Calculated properties

PrLuO₃ perovskite by HSE06 hybrid DFT (remark: 4f levels left out) → theoretical minimum direct band gap 6.17 eV